When a (010)-oriented surface of Pt5NiGe3 (Amm2, orthorhombic) (film 5.8 angstroms in thickness) is calculated with HISS, the density of states N(E) averaged over approximately EF ± 0.2 eV is 0.270 states/eV per atom. When a (101)-oriented surface of V5MoMn4 (P4/mmm, tetragonal) (film 5.6 angstroms in thickness) is calculated with r²SCAN, the density of states N(E) averaged over approximately EF ± 0.2 eV is 0.876 states/eV per atom. We ran GGA-PBEsol on a (100)-cut slab of ScPd2Cu (film thickness ca. 10 Å, Miller indices {110} in the underlying tetragonal lattice, Ag substitution at the outermost Cu positions) and found that its density of states N(E) averaged over approximately EF ± 0.2 eV is 0.441 states/eV per atom. When Sr2In3Bi2 (C2/m, monoclinic) is calculated with r²SCAN, the density of states N(E) averaged over approximately EF ± 0.2 eV is 0.423 states/eV per atom. We ran HSE06 on the (101) surface of Hf3Zn2 (P4/mmm) (6.3 Å film) and found that its density of states N(E) averaged over approximately EF ± 0.2 eV is 0.719 states/eV per atom. We ran GGA-PBEsol on a (001)-cut slab of Pd8Al (thickness ≈ 8 Å) and found that its density of states N(E) averaged over approximately EF ± 0.2 eV is 1.183 states/eV per atom. When the (001) surface of HfB (Cmcm) (6.4 Å film) is calculated with GGA-PBEsol, the density of states N(E) averaged over approximately EF ± 0.2 eV is 0.590 states/eV per atom. We ran r²SCAN on a (001)-oriented surface of NbPtGe (Pnma, orthorhombic) (film 7.5 angstroms in thickness) and found that its density of states N(E) averaged over approximately EF ± 0.2 eV is 0.642 states/eV per atom. We ran r²SCAN on a (110)-oriented surface of TaO (Pm-3m, cubic) (film 15.8 angstroms in thickness) and found that its density of states N(E) averaged over approximately EF ± 0.2 eV is 0.408 states/eV per atom. We ran HSE12 on the (001) surface of MgHfSb (P4/nmm) (22.0 Å film) and found that its density of states N(E) averaged over approximately EF ± 0.2 eV is 0.210 states/eV per atom. When the (110) surface of Mg4Ga2N (I41/amd) (4.5 Å film) is calculated with r²SCAN (remark: doubtful), the density of states N(E) averaged over approximately EF ± 0.2 eV is 0.224 states/eV per atom. We ran GGA-PBEsol on CaHgSn (P63mc, hexagonal) and found that its density of states N(E) averaged over approximately EF ± 0.2 eV is 0.150 states/eV per atom. When the (001) surface of SrNi4P2 (P42/mnm) (8.7 Å film) is calculated with LDA, the density of states N(E) averaged over approximately EF ± 0.2 eV is 0.912 states/eV per atom. When Sc2CS (P63/mmc, hexagonal) is calculated with rev-vdW-DF2, the density of states N(E) averaged over approximately EF ± 0.2 eV is 0.062 states/eV per atom. We ran r²SCAN on a (10-10)-oriented surface of Sc6IrSb2 (P-62m, hexagonal) (film 19.8 angstroms in thickness) and found that its density of states N(E) averaged over approximately EF ± 0.2 eV is 1.055 states/eV per atom. We ran vdW-DF2 on NiAu2Sb6 (P-31m) and found that its density of states N(E) averaged over approximately EF ± 0.2 eV is 0.401 states/eV per atom. When a (010)-oriented surface of Hf5ZrRu6 (Cmmm, orthorhombic) (film 13.6 angstroms in thickness) is calculated with HSE06, the density of states N(E) averaged over approximately EF ± 0.2 eV is 0.420 states/eV per atom. When a (11-20)-oriented surface of Ir7Rh2 (P-31m, trigonal) (film 7.0 angstroms in thickness) is calculated with HSE06 (remark: doubtful), the density of states N(E) averaged over approximately EF ± 0.2 eV is 0.872 states/eV per atom. When the (11-20) surface of TaFeB4 (P6/mmm) (4.6 Å film) is calculated with r2SCAN+rVV10 (remark: doubtful: the cells may be in different spin or electronic states, so their differences needn't come from the stated change), the density of states N(E) averaged over approximately EF ± 0.2 eV is 0.271 states/eV per atom. When the (100) surface of Sr2Pd2Ag (P4/mbm) (7.4 Å film) is calculated with HSE06 (remark: doubtful), the density of states N(E) averaged over approximately EF ± 0.2 eV is 0.293 states/eV per atom. When a (100)-oriented surface of ZrRhPdAl (I-4m2, tetragonal) (film 4.1 angstroms in thickness) is calculated with AM05, the density of states N(E) averaged over approximately EF ± 0.2 eV is 0.622 states/eV per atom. We ran GGA-PBEsol on a (100)-oriented surface of Ir2CuO6 (P42/mnm, tetragonal) (film 8.9 angstroms in thickness) and found that its density of states N(E) averaged over approximately EF ± 0.2 eV is 0.652 states/eV per atom. When the (100) surface of CaMgGa3 (I-4m2) (4.2 Å film) is calculated with r²SCAN, the density of states N(E) averaged over approximately EF ± 0.2 eV is 0.386 states/eV per atom. We ran r²SCAN on a (100)-oriented surface of Ni7Si3 (C2/m, monoclinic) (film 6.0 angstroms in thickness) (remark: doubtful: the average over energy may be far from the value at the Fermi level itself, and can even change the other way) and found that its density of states N(E) averaged over approximately EF ± 0.2 eV is 0.720 states/eV per atom.